DFT results

Tetraisopropoxohafnium adsorbed on a full inhibitor layer of butanethiol (bound by BuSH → C4H9S* + ½ H2; 6.1 per nm²), less one molecule per cell, on clean Cu(111) (1.48 nm² periodic slab model) was studied in optB88-vdW//r2SCAN+rVV10 (remark: not checked against measurements), where its adsorption energy for molecular (undissociated) adsorption, negative if favorable equals -1.26 eV.

wurtzite-type AlN with magnesium substituted on 16.7% and tin on 16.7% of the cation sites (zero external stress, random alloy modelled by one Al32Mg8Sn8N48 SQS) was studied in r2SCAN+rVV10, where its average Born effective charge of N perpendicular to the c axis equals -2.54 e and its average Born effective charge of N, ∥ c equals -2.69 e.

Within LAK on r2SCAN geometries, an O atom (neighbours Ga at 1.82 Å (which has 3 O), Zn at 2.01 Å (5 O), Zn at 2.02 Å (5 O), In at 2.40 Å (6 O); 2.68 Å from the defect) at an O vacancy (charge +1; the missing O was bonded to 2 In, 1 Ga and 1 Zn; nearest metals Ga at 1.8 Å, Zn at 2.0 Å, In at 2.5 Å, In at 3.0 Å and Ga at 3.5 Å) in amorphous oxide with a metal composition of In:Ga:Zn = 5:1:3 (remark: not checked against measurements; a learned potential made the glass; this form is never the stable one in HSE06) is found to have a ¹⁷O isotropic hyperfine coupling constant of -25.1 MHz, a ¹⁷O hyperfine coupling Axx (smallest-magnitude principal value) of -13.2 MHz, a principal ¹⁷O HFCC (middle in magnitude) of -13.9 MHz and a ¹⁷O hyperfine coupling Azz (largest-magnitude principal value) of -48.1 MHz.

the product complex of the gas-phase ligand exchange NbF5 + Al(CH3)2Cl → NbClF4 + Al(CH3)2F (singlet) was studied in ωB97X-D3(BJ), where its entropy relative to the separated reactants at 298 K and 1 bar equals -180.8 J/(mol K), its length of the extra fluorine-aluminum bond connecting the two reaction partners equals 1.86 angstrom, its Mayer bond order of the additional F–Al bond between the two reactants equals 0.51 and its Hirshfeld charge of the first reactant fragment equals -0.04 e.

the reaction PF2* → PF* + F* on Al/Co-terminated CoAl(110) was studied in r2SCAN+rVV10//rev-vdW-DF2 (remark: not checked against measurements; the slab's lower magnetic state isn't used), where its surface reaction energy ΔE, each adsorbate in its own cell equals -0.05 eV.

The etch step (*N)3Si(NH2) + HF(g) + HF(g) → (*N)2SiF(NH2) + *NH + HF(g) (HF breaking the Si-N back bond, with a second HF as the proton's relay) on β-Si3N4(10-10) with 4.5 NH2 and 4.5 NH per nm² (1.32 nm² cell) was studied in HSE06-D3(BJ)//r2SCAN+rVV10 with a CCSD(T) cluster correction (remark: r2SCAN+rVV10 missed its lab check on barriers; a higher saddle may lie on the way; a lower path may exist; the saddle covers only a later part of the step; the saddle covers only part of the step), where its transition-state energy relative to the adsorbed products equals 1.65 eV.

An H atom (of a hydroxyl; nearest O at 0.984 and 1.81 Å; its O has Ga at 1.85 Å (which has 4 O), Zn at 2.04 Å (3 O)) at interstitial H (charge -1; as a hydroxyl; nearest metals Ga at 2.3 Å, Zn at 2.6 Å, Ga at 2.7 Å, Ga at 3.0 Å and In at 3.6 Å) in amorphous InGaZnO4 with a low mass density of 5.24 g cm⁻³ was studied in DFT-r2SCAN (remark: such values missed their lab check, which had only other elements; a learned potential made the glass; metals trap two of the electrons, and in HSE06 such forms are almost never as stable as charge +1), where its ²H NMR quadrupolar coupling parameter C_Q equals 0.234 MHz and its asymmetry ηQ of the quadrupole coupling tensor equals 0.12.

Within DFT-HSE06, the V_{O}–F_{O} complex in C-type Sc2O3 (minimum-energy configuration at every charge state) (remark: not checked against measurements) is found to have a change in defect formation energy at -1.5% volumetric strain under hydrostatic deformation, charge state -1, Fermi level at the VBM of 99 meV, a change in defect formation energy at +1.5% volumetric strain under hydrostatic deformation, charge state -1, Fermi level at the VBM of -108 meV, a formation energy relative to the unstrained crystal at -2% biaxial strain in the (001) plane, most stable orientation, defect charge -1, Fermi energy at the valence band edge of 55 meV, a formation energy relative to the unstrained crystal at +2% biaxial strain in the (001) plane, most stable orientation, defect charge -1, Fermi energy at the valence band edge of -267 meV, a strain-induced shift in formation energy for the lowest-energy defect orientation, uniaxial stress along [110], -1% strain, q = -1, EF = E_VBM of -15 meV and a strain-induced shift in formation energy for the lowest-energy defect orientation, uniaxial stress along [110], +1% strain, q = -1, EF = E_VBM of -78 meV.

An O atom (bonded to 2 In and 1 Zn; 3.65 Å from the defect) at interstitial H (charge -1; as a hydroxyl; nearest metals In at 2.6 Å, Zn at 2.6 Å, In at 2.6 Å, Zn at 2.7 Å and In at 2.9 Å) in amorphous In-Zn oxide (In:Zn = 1:1) was studied in LAK on r2SCAN geometries (remark: such values missed their lab check; a learned potential made the glass; it may ionize in a larger cell; metals trap two of the electrons, and in HSE06 such forms are almost never as stable as charge +1; the sign means little, as η is near 1), where its ¹⁷O C_Q equals -5.62 MHz.

Within r2SCAN-D4//ωB97X-D3(BJ), the gas-phase ion-pair formation e⁻ + TiCp(OMe) → Ti(OMe)⁺ + Cp⁻ + e⁻ (remark: not checked against measurements) is found to have a thermodynamic energy threshold E_thr at 0 K of 8.81 eV.

the gas-phase reaction GaH2(NEt2) → GaH3 + EtN=CHMe was studied in CCSD(T)//PBE0-D3(BJ) (remark: not checked against measurements), where its ΔH‡ (298 K), one step equals 141.2 kJ/mol.

isolated Nb atom on substrate-free 1H-WSe2 single layer with a through-thickness Se divacancy, one Se atom missing from each face at the same lateral site (adsorbed state, 79-atom supercell of the sheet) was studied in HSE06+rVV10 on r2SCAN+rVV10 geometries, where its E_HOMO vs. vacuum level on the side with the atom equals -4.71 eV and its lowest unoccupied molecular orbital (LUMO) energy with respect to the vacuum on the atom's side of the sheet equals -3.84 eV.

The ligand transfer F* + SiCl3(CH3) → Cl* + SiFCl2(CH3), which hands Cl to a top Al atom (originally bonded to 2 O and 2 F) on amorphous Al2O3 with 7.2 F per nm² (1.11 nm² cell) was studied in r2SCAN+rVV10 (remark: one patch of a glass that a learned potential made; the surface is metastable, as it has a lower form), where its q_Bader(Al, reacting atom) at the TS equals 2.60 e, its q_Bader(F, reacting atom) at the TS equals -0.89 e, its q_Bader(Si, reacting atom) at the TS equals 2.97 e and its q_Bader(Cl, reacting atom) at the TS equals -0.78 e.

B1-phase GaN with Ca occupying 8.33% and Si occupying 8.33% of cation sites (zero external stress, random alloy modelled by one Ga40Ca4Si4N48 SQS) was studied in DFT (LDA) (remark: not checked against measurements), where its cell length a equals 4.228 angstrom.

Within harmonic transition-state theory on r2SCAN+rVV10//rev-vdW-DF2, the reaction Ru(chd)(CO)3* + O* → Ru(chd)(CO)2* + CO2* on Ru(10-11) (chd: 1,3-cyclohexadiene) (remark: the same calculation in rev-vdW-DF2 missed its lab check on barriers; only an estimate, as no saddle converged) is found to have a log10 of the forward reaction rate per site in s⁻¹ at unit coverages and 200 °C of -5.1, a log10 of the forward reaction rate per site in s⁻¹ at unit coverages and 300 °C of -1.9, a log10 of the forward reaction rate per site in s⁻¹ at unit coverages and 400 °C of 0.4 and a log10(k_rev/s⁻¹) at 300 °C, per site at unit coverages of 5.5.

Within ωB97X-D3(BJ), gaseous BiI3⁻ (doublet, anion of: bismuth triiodide) is found to have a shortest Bi–I bond length (central atom to ligand) of 2.783 angstrom, a max. central atom-ligand distance d(Bi-I) of 2.975 angstrom, a smallest iodine–bismuth–iodine angle of 100 ° and a maximum I-Bi-I angle of 160 °.

Within transition-state theory with Eckart tunneling on ωB97M-V//ωB97X-D3(BJ), the gas-phase formation of SiH3OCH3 and HN(CH3)2 from SiH3N(CH3)2 and CH3OH by protonolysis (remark: this method missed its lab check on rates) is found to have a base-10 logarithm of the limiting high-pressure rate constant k∞ in cm³ molecule⁻¹ s⁻¹ at 100 °C of -22.2, a base-10 logarithm of the limiting high-pressure rate constant k∞ in cm³ molecule⁻¹ s⁻¹ at 200 °C of -20.7, a base-10 logarithm of the limiting high-pressure rate constant k∞ in cm³ molecule⁻¹ s⁻¹ at 300 °C of -19.6 and a base-10 logarithm of the limiting high-pressure rate constant k∞ in cm³ molecule⁻¹ s⁻¹ at 400 °C of -18.9.

GaN (P63mc) with Be on 1.39% of the Ga sites (6.1×10²⁰ cm⁻³) (periodic array of neutral dopants, at the undoped r2SCAN lattice, no spin-orbit coupling) was studied in LAK on r2SCAN geometries (remark: not checked against measurements), where its hole Fermi energy measured down from the top of the valence band equals 0.092 eV and its conduction band edge energy measured from the Fermi level equals 2.778 eV.

A Sb_{Si} center in quartz (SiO2) (space group P3221) (charge 0, spin 1/2, about C1 symmetry, nucleus: Si with 4 O at 1.60 to 1.63 Å, 3.08 Å from the atom with the most spin) was studied in DD-PBE0 on HSE06 geometries, where its N↑ − N↓ in the atom's Voronoi cell equals -0.001 electrons.

an isolated pair of neutral Sc and Fe atoms (lowest electronic state found, relative to the separate atoms) was studied in scalar-relativistic r2SCAN (remark: not checked against measurements), where its interatomic potential at 0.5 Å equals 1022.3 eV, its interatomic potential at 0.6 Å equals 529.1 eV, its interatomic potential at 0.7 Å equals 280.8 eV, its interatomic potential at 0.8 Å equals 155.7 eV, its interatomic potential at 0.9 Å equals 89.20 eV and its interatomic potential at 1 Å equals 51.45 eV.

Within ωB97M-V/SMD//B3LYP-D4, H3PO4-promoted Si–N hydrolysis of the silicon nitride model cluster Si(NH2)3-NHSiH3 in water (microsolvated by 3 extra waters, 1 mol/L etchant, associative route) (remark: this method missed its lab check; probably overstates the barrier, as another protonated group would leave first; ωB97M-V's Si-N barriers are far below those from measured etch rates) is found to have a maximum Gibbs energy rise from the reactants or any on- or off-path minimum to a later transition state at 25 °C of 80.0 kJ/mol and a log10 of the Eyring rate constant per bond (s⁻¹) at 25 °C and 1 M etchant of -1.2.

CH3C(O)CHC(O)CH3(a) + O(a) → CH3C(O)CC(CH3)O(a) + OH(a) on the Mo(110) slab (acac: acetylacetonate) was studied in rev-vdW-DF2 (remark: not checked against measurements), where its surface reaction energy ΔE, each adsorbate in its own cell equals 0.59 eV.

Within a collision-limit estimate on r2SCAN-D4//PBE0-D3(BJ), the gas-phase reaction Ti(NMe2)3(SH) → Ti(NMe2)3 + SH (remark: not checked against measurements) is found to have a log10 k∞ (s⁻¹), upper bound, 200 °C of -23.2, a log10 k∞ (s⁻¹), upper bound, 300 °C of -16.1 and a log10 k∞ (s⁻¹), upper bound, 400 °C of -11.1.

A freestanding 3.04-nm-thick (110)-oriented thin film of NiAl (space group Pm-3m) (slab of 15 atomic layers, ordered N adlayer (8.6 atoms/nm²) on the top surface) was studied in RPBE on rescaled r2SCAN geometries, where its DOS(EF) normalised by the number of atoms in the conductor equals 0.443 states/(eV atom).